First-principles data

In the lab, BPO4 (high-cristobalite type, I-4) shows a density of 2.76 g/cm³ (flotation). BPO₄ [P2/c, no. 13] was studied in DFT (r2SCAN), where its calculated density equals 3.01 g/cm3, its E_hull (compound itself excluded from the hull) equals 28 meV per atom and its energy of cohesion equals 5.91 eV per atom.

U₂O₂Cl₅ [C2/m, no. 12] was studied in DFT (r2SCAN), where its maximum local moment m_max equals 1.64 Bohr magnetons, its net magnetization equals 0.00 T and its magnetic energy difference ΔE = E_other − E_FM (lowest-energy other order) equals -7 meV per magnetic atom.

CsZnAuSe₂ [Cmme, no. 67] was studied in r2SCAN+rVV10, where its V/N equals 28.2 Å³/atom.

Na₂NiPdF₆ [R3, no. 146] was studied in r2SCAN+U, where its calculated density equals 4.27 g/cm3 and its E_hull (compound itself excluded from the hull) equals 22 meV per atom.

Rb₅(AsO₄)(ClO₄)₂ [R3m, no. 160] was studied in evGW0 from r2SCAN, where its minimum direct band gap (evGW0) equals 6.85 eV.

Within r2SCANh, TlCrF3 [I4/mcm] is found to have a computed bandgap of 2.01 eV.

Within DFT (r2SCAN), UPt2B [P6222] is found to have a calculated density of 15.60 g/cm3, an E_hull (compound itself excluded from the hull) of 47 meV per atom, an energy of cohesion of 6.50 eV per atom and an electronic density of states at the Fermi level N(E_F) of 0.38 per eV per atom.

NiSiP₂ [Immm, no. 71] was studied in DFT (r2SCAN), where its V/N equals 15.0 Å³/atom.

Within G0W0 with spin-orbit coupling, CsRb₄F₅ [P4/m, no. 83] is found to have a computed bandgap of 10.28 eV.

Within r2SCAN+U+rVV10, SrCaFe₂O₄ [I-42m, no. 121] is found to have a maximum local moment m_max of 3.36 Bohr magnetons, a net magnetization of 0.00 T and a magnetic energy difference ΔE = E_other − E_FM (lowest-energy other order) of -113 meV per magnetic atom.

Cs₅PtAu₃ [Aea2, no. 41] was studied in DFT (r2SCAN), where its calculated density equals 6.38 g/cm3, its E_hull (compound itself excluded from the hull) equals 31 meV per atom and its energy of cohesion equals 2.42 eV per atom.

Within r2SCAN+U, RbNaMnI₄ [I-4, no. 82] (remark: the magnetic order is undecided) is found to have a maximum local moment m_max of 4.54 Bohr magnetons, a net magnetization of 0.00 T and a magnetic energy difference ΔE = E_other − E_FM (lowest-energy other order) of 0.0 meV per magnetic atom.

orthorhombic Li₂NiO₂ was studied in r2SCAN+rVV10, where its bulk elastic modulus equals 112 GPa.

BaLaCoO4 [I4mm] was studied in r2SCAN+U, where its calculated density equals 6.74 g/cm3, its E_hull (compound itself excluded from the hull) equals 54 meV per atom and its electronic density of states at the Fermi level N(E_F) equals 0.12 per eV per atom.

Within DFT-PBE, CsCl-type LaMg is found to have a calculated density of 4.34 g/cm3, an E_hull (compound itself excluded from the hull) of -22 meV per atom, an energy of cohesion of 2.98 eV per atom and an electronic density of states at the Fermi level N(E_F) of 1.11 per eV per atom.

MnI2 [Pnnm] was studied in r2SCAN+U, where its total magnetic moment per atom equals 0.00 μB/atom.

Cu₂CdO₄ [Fd-3m, no. 227] was studied in DFT (r2SCAN), where its maximum local moment m_max equals 1.01 Bohr magnetons and its net magnetization equals 0.59 T.

Ra₂PtUO₆ [I4/m, no. 87] was studied in hybrid DFT (HSE06), where its computed bandgap equals 2.27 eV.

Within DFT (r2SCAN), YRhSn [P-62m, no. 189] is found to have a bulk elastic modulus of 116 GPa.

YAg₂Si₂ [I4/mmm, no. 139] was studied in DFT (r2SCAN), where its E_form equals -0.42 eV per atom.

Sb₂SiO₅ [Cmc2₁, no. 36] was studied in r2SCAN+D4, where its V/N equals 13.5 Å³/atom.

Within DFT (r2SCAN), Cd₂P₂Se₆ [R-3, no. 148] (species: O2, start: crystal) is found to have an energy released on O₂ uptake of 5.63 eV per molecule and a first-step O₂ uptake by mass of 12.6 %.

Cu2NiO3 [P-1] was studied in DFT (r2SCAN), where its maximum local moment m_max equals 1.55 Bohr magnetons and its net magnetization equals 0.00 T.

ScNiSn [Pnma, no. 62] was studied in DFT (r2SCAN), where its shear modulus μ equals 43 GPa and its Young's modulus (Y) equals 115 GPa.